According to LAK ΔSCF on r2SCAN geometries, an O atom (neighbours Ga at 1.83 Å (which has 4 O), Ga at 2.01 Å (5 O), Ga at 2.10 Å (5 O); 2.22 Å from the defect) at an O vacancy (charge +2; the missing O was bonded to 3 Ga; nearest metals Ga at 1.8 Å, Ga at 2.5 Å, Ga at 2.5 Å, Ga at 2.5 Å and Ga at 3.1 Å) in non-crystalline Ga$_2$O$_3$ (remark: not checked against measurements; a learned potential made the glass; includes a lasting rearrangement of the glass; without the cell's charged background, about 0.2 eV higher per unit of positive charge) has an O 1s core-level binding energy shift relative to the O average in the defect-free film of 0.08 eV. According to HSE06 ΔSCF on r2SCAN geometries, an O atom (neighbours In at 2.14 Å (which has 4 O), In at 2.15 Å (5 O), In at 2.29 Å (5 O), In at 2.37 Å (6 O)) in amorphous In-Ga oxide (In:Ga = 3:1) (defect-free, quenched sample 6) (remark: not checked against measurements; a learned potential made the glass) has an O 1s core-level binding energy shift relative to the O average in the defect-free film of 0.59 eV. According to PBEsol ΔSCF on r2SCAN+rVV10 geometries, an O atom (bonded to C; one of 5 alike) of intact adsorbed Mo(CO)6 on bare GaN(10-10) surface (coverage 1.01 × 10¹⁴ cm⁻²) (remark: not checked against measurements) has a core-level O 1s binding-energy shift relative to O bonded to C in gaseous hexacarbonylmolybdenum of -1.27 eV. According to r2SCAN ΔSCF, an O atom (neighbours Zn at 1.95 Å (which has 5 O), Zn at 1.95 Å (4 O), Zn at 2.01 Å (5 O), In at 2.11 Å (5 O); 3.52 Å from the defect) at an O vacancy holding one H (charge +1; as H on metal; the missing O was bonded to 1 In and 3 Zn; nearest metals Zn at 1.7 Å, Zn at 2.0 Å, Zn at 2.3 Å, In at 2.8 Å and In at 3.1 Å) in amorphous oxide of In and Zn in the atomic ratio 1:2 (remark: not checked against measurements; a learned potential made the glass; includes a lasting rearrangement of the glass; without the cell's charged background, about 0.2 eV higher per unit of positive charge) has an O 1s core-level binding energy shift relative to the O average in the defect-free film of 0.26 eV. At the r2SCAN ΔSCF level, an O atom (of a hydroxyl; neighbours Zn at 1.98 Å (which has 3 O), Zn at 2.02 Å (4 O), Zn at 2.34 Å (6 O); H at 1.002 Å; 1.0 Å from the defect) at interstitial H (charge -1; as a hydroxyl; nearest metals Zn at 2.4 Å, Zn at 2.5 Å, Zn at 2.7 Å, Zn at 2.8 Å and Zn at 2.8 Å) in amorphous oxide of In and Zn in the atomic ratio 1:5 (remark: a learned potential made the glass; it may ionize in a larger cell; metals trap two of the electrons, and in HSE06 such forms are almost never as stable as charge +1; without the cell's charged background, about 0.2 eV higher per unit of positive charge) shows an O 1s core-level binding energy shift relative to the O average in the defect-free film of 0.38 eV. At the r2SCAN ΔSCF on HSE06 geometries level, an O atom (bonded to 2 Ga at 1.80 to 1.91 Å and 1 Zn at 1.95 Å; 2.7 Å from the defect's centre; 5.6 Å into the amorphous InGa3Zn2O8 from the other interface) at an O vacancy with added N (charge 0; spin moment 1 μB; 6.4 Å into the amorphous InGa3Zn2O8 from the interface) in a stack of HfO$_2$ on InGa$_3$Zn$_2$O$_8$ (both amorphous) (remark: atoms' shifts narrowly missed their lab check; one small model of the interface; the mean of any spin-split line) shows an O 1s core-electron binding energy shift (ΔCEBE), zeroed at the interior average of the amorphous InGa$_3$Zn$_2$O$_8$ film without the defect of -0.05 eV. According to r2SCAN ΔSCF, an O atom (neighbours In at 2.04 Å (which has 6 O), In at 2.08 Å (7 O), In at 2.10 Å (3 O); 2.97 Å from the defect) at an O vacancy with one H 2.5 Å away (charge -1; as H on metal; the missing O was bonded to 3 In; the metals nearest to the vacant site are In at 1.6 Å, In at 1.9 Å, In at 2.2 Å, Ga at 3.2 Å and In at 3.5 Å) in amorphous oxide of In and Ga in the atomic ratio 1:1 (remark: not checked against measurements; a learned potential made the glass; metals trap two of the electrons, and in HSE06 such forms are almost never as stable as charge +1; without the cell's charged background, about 0.2 eV higher per unit of positive charge) has an O 1s core-level binding energy shift relative to the O average in the defect-free film of -0.70 eV. According to LAK ΔSCF on r2SCAN geometries, an O atom (neighbours Ga at 1.78 Å (which has 4 O), Zn at 1.91 Å (5 O), Zn at 1.93 Å (3 O); 2.75 Å from the defect) at an O vacancy holding one H (charge -1; as H on metal; the missing O was bonded to 2 Ga and 1 Zn; nearest metals Ga at 1.5 Å, Ga at 1.7 Å, Zn at 2.3 Å, Ga at 3.2 Å and Ga at 3.3 Å) in amorphous oxide with a metal composition of In:Ga:Zn = 1:3:2 (remark: not checked against measurements; a learned potential made the glass; metals trap two of the electrons, and in HSE06 such forms are almost never as stable as charge +1; without the cell's charged background, about 0.2 eV higher per unit of positive charge) has an O 1s core-level binding energy shift relative to the O average in the defect-free film of -0.49 eV. According to LAK ΔSCF on r2SCAN geometries, an O atom (of a hydroxyl; neighbours Zn at 2.05 Å (which has 4 O), In at 2.13 Å (6 O), In at 2.26 Å (5 O); H at 0.983 Å; 0.98 Å from the defect) at interstitial H (charge -1; as a hydroxyl; nearest metals In at 2.4 Å, In at 2.5 Å, Zn at 2.6 Å, In at 2.7 Å and In at 2.8 Å) in amorphous oxide of In and Zn in the atomic ratio 2:1 (remark: a learned potential made the glass; it may ionize in a larger cell; metals trap two of the electrons, and in HSE06 such forms are almost never as stable as charge +1; includes a lasting rearrangement of the glass; without the cell's charged background, about 0.2 eV higher per unit of positive charge) has an O 1s core-level binding energy shift relative to the O average in the defect-free film of 1.37 eV. According to HSE06 ΔSCF on r2SCAN+rVV10 geometries, an O atom (in CHO2; bonded to C, and to Hf of the surface; one of 2 alike) of reacted HCOOH (split into CHO2 (on Hf) and H (on O)) on amorphous HfO2 with 6.7 F per nm² (coverage 0.84 per nm²) (remark: not checked against measurements; one small patch, and a learned potential made the glass; the surface is metastable, as it has a lower form; other products may be lower) has an O 1s XPS chemical shift referenced to the O atom bonded to C in the free HCOOH molecule of -1.44 eV. According to r2SCAN ΔSCF on HSE06 geometries, an O atom (bonded to 3 Si at 1.74 to 1.96 Å; 4.2 Å from the defect's centre; 1.8 Å into the amorphous SiO2 from the interface) at an O vacancy (charge +2; 5.1 Å into the amorphous SiO2 from the interface) in a stack of SiO2 on Si3N4 (remark: atoms' shifts narrowly missed their lab check; one small model of the interface) has an O 1s core-electron binding energy shift (ΔCEBE), zeroed at the interior average of the amorphous SiO$_2$ film without the defect of 2.73 eV. According to RPBE ΔSCF on r2SCAN+rVV10 geometries, an O atom (in C2H3O; bonded to C, and to 3 Ta of the surface) of reacted acetic acid (split into C2H3O (on Ta), O (on Ta) and H (on Ta)) on bare θ-TaN(0001), ending in Ta (coverage 1.12 × 10¹⁴ cm⁻²) (remark: not checked against measurements; the surface is metastable, as it has a lower form; other products may be lower) has a ΔBE(O 1s) vs. O bonded to C in AcOH(g) (adsorbate-free surface work function Φ added) of -0.87 eV.